Simulation summary

With LAK + Boltzmann transport with a constant mean free path, we obtain for filled skutterudite Ru4LaP12 (r2SCAN structure) (remark: the same calculation in r2SCAN missed its lab check) an ordinary Hall coefficient R_0 in the weak-field limit at 295 K (negative for electron-like carriers) of 0.146 ×10⁻¹⁰ m³/C. With LAK + Boltzmann transport with a constant mean free path, we obtain for SnPdCa (#62) (r2SCAN structure, axes b < a < c) (remark: the same calculation in r2SCAN missed its lab check) an ordinary low-field Hall coefficient R_H for B ∥ a at 295 K (negative for electrons) of 1.44 ×10⁻¹⁰ m³/C, a normal Hall coefficient at 295 K (low field along b, negative for n-type conduction) of -3.53 ×10⁻¹⁰ m³/C, a 295 K low-field ordinary Hall coefficient (B along c, electrons negative, holes positive) of -4.05 ×10⁻¹⁰ m³/C and an orientation-averaged normal Hall coefficient at 295 K (low field, negative for n-type conduction) of -2.05 ×10⁻¹⁰ m³/C.